Computed values

Calculations on the reaction O-SiH(NMe2)2* + tBuOH → O-SiH(NMe2)(OtBu)* + HNMe2 (co-reactant's ligand exchange; following O-H* + SiH(NMe2)3 → O-SiH(NMe2)2* + HNMe2; the grafted Si is bonded to one O of the surface) on (101)-oriented alpha-cristobalite SiO2 with a silanol number of 4.9 OH/nm2 (all single silanols) (1.63 nm² supercell) with r²SCAN+rVV10 yield an energy of the slab's highest occupied state with respect to vacuum prior to reaction of -5.45 eV, a pre-reaction slab LUMO (vs. vacuum) of -1.02 eV, a highest occupied orbital energy E_HOMO of the reacted slab (vacuum level at zero, any gaseous product desorbed) of -5.41 eV and an energy of the slab's lowest unoccupied state relative to the vacuum level after reaction and removal of any gas-phase product of -1.06 eV.